crystal & case & method & remark & electron-impact ionization rate coefficient (Maxwellian electrons, kT = 2 eV) [m³/s] & electron-impact ionization rate coefficient (Maxwellian electrons, kT = 3 eV) [m³/s] & electron-impact ionization rate coefficient (Maxwellian electrons, kT = 5 eV) [m³/s] & electron-impact ionization rate coefficient (Maxwellian electrons, kT = 10 eV) [m³/s] \\
\hline
gaseous GeMe(OH)2 & name: dihydroxo(methyl)germanium & binary-encounter-Bethe (BEB) theory on Hartree-Fock orbitals with an ωB97M-V threshold & not checked against measurements & 2.8e-16 & 1.8e-15 & 1.1e-14 & 6e-14 \\
gaseous N2 & name: nitrogen & binary-encounter-Bethe (BEB) theory on Hartree-Fock orbitals with an ωB97M-V threshold & not checked against measurements; its ionization threshold is unsure & 5.5e-18 & 1.1e-16 & 1.4e-15 & 1.2e-14 \\
gaseous MoO2EtCl & name: chloro(ethyl)dioxomolybdenum & binary-encounter-Bethe (BEB) theory on Hartree-Fock orbitals with an ωB97M-V threshold & not checked against measurements; Hartree-Fock's electronic state may differ from DFT's & 1.3e-16 & 1.5e-15 & 1.3e-14 & 8e-14 \\
gaseous BMe3(AsH3) & name: (arsine)trimethylboron & binary-encounter-Bethe (BEB) theory on Hartree-Fock orbitals with an ωB97M-V threshold & not checked against measurements & 3e-16 & 2.8e-15 & 2e-14 & 1.1e-13 \\
gaseous TaCl(NMe2) & name: chloro(dimethylamido)tantalum & binary-encounter-Bethe (BEB) theory on Hartree-Fock orbitals with an ωB97M-V threshold & not checked against measurements; Hartree-Fock's electronic state may differ from DFT's; a ground state's spin is unsure; spin-contaminated & 1.1e-15 & 6.1e-15 & 3e-14 & 1.3e-13 \\
gaseous GaMe2(OSiH3) & name: dimethyl(siloxo)gallium & binary-encounter-Bethe (BEB) theory on Hartree-Fock orbitals with an ωB97M-V threshold & not checked against measurements & 2.3e-16 & 2.2e-15 & 1.6e-14 & 9e-14 \\
gaseous MoCpCl(CO) & name: carbonylchloro(cyclopentadienyl)molybdenum & binary-encounter-Bethe (BEB) theory on Hartree-Fock orbitals with an ωB97M-V threshold & not checked against measurements; Hartree-Fock's electronic state may differ from DFT's & 7.6e-16 & 5.1e-15 & 2.9e-14 & 1.4e-13 \\
gaseous RhI(CO)2 & name: dicarbonyliodorhodium & binary-encounter-Bethe (BEB) theory on Hartree-Fock orbitals with an ωB97M-V threshold & not checked against measurements; Hartree-Fock's electronic state may differ from DFT's & 7.5e-16 & 4.9e-15 & 2.6e-14 & 1.1e-13 \\
gaseous PFBr2 & name: dibromofluorophosphine & binary-encounter-Bethe (BEB) theory on Hartree-Fock orbitals with an ωB97M-V threshold & not checked against measurements & 2.6e-16 & 2.4e-15 & 1.6e-14 & 8.1e-14 \\
gaseous SnCl4(PMe3) & name: tetrachloro(trimethylphosphine)tin & binary-encounter-Bethe (BEB) theory on Hartree-Fock orbitals with an ωB97M-V threshold & not checked against measurements & 4.7e-16 & 4.5e-15 & 3.3e-14 & 1.8e-13 \\
gaseous BHCl2 & name: dichloroborane & binary-encounter-Bethe (BEB) theory on Hartree-Fock orbitals with an ωB97M-V threshold & not checked against measurements & 1.1e-16 & 1.2e-15 & 9.5e-15 & 5.4e-14 \\
gaseous C2F5COF & name: pentafluoropropionyl fluoride & binary-encounter-Bethe (BEB) theory on Hartree-Fock orbitals with an ωB97M-V threshold & not checked against measurements & 1.8e-17 & 2.7e-16 & 3.5e-15 & 3.3e-14 \\
gaseous HfCl(OMe)3 & name: chlorotrimethoxohafnium & binary-encounter-Bethe (BEB) theory on Hartree-Fock orbitals with an ωB97M-V threshold & not checked against measurements; Hartree-Fock's electronic state may differ from DFT's & 3.4e-16 & 3.1e-15 & 2.2e-14 & 1.2e-13 \\
gaseous IF2 & name: iodine difluoride & binary-encounter-Bethe (BEB) theory on Hartree-Fock orbitals with an ωB97M-V threshold & not checked against measurements & 6e-17 & 6.2e-16 & 5e-15 & 3.1e-14 \\
gaseous ReOF5 & name: pentafluorooxorhenium & binary-encounter-Bethe (BEB) theory on Hartree-Fock orbitals with an ωB97M-V threshold & not checked against measurements; Hartree-Fock's electronic state may differ from DFT's & 1.1e-17 & 2.2e-16 & 3.1e-15 & 3e-14 \\
gaseous SnMe2(NH2)2 & name: diamidodimethyltin & binary-encounter-Bethe (BEB) theory on Hartree-Fock orbitals with an ωB97M-V threshold & not checked against measurements & 4.1e-16 & 3.1e-15 & 2e-14 & 1e-13 \\